r2SCANh gives VCo<sub>3</sub> (No. 194) a spin moment of V of 2.15 μB and a spin moment of Co of 1.76 μB.
r2SCAN+rVV10, corrected for spin-orbit coupling gives AgInTe2 (I-42d) a calculated least direct gap of 0.37 eV. Experiment gives it a smallest direct gap of 1.12 eV (300 K, absorption).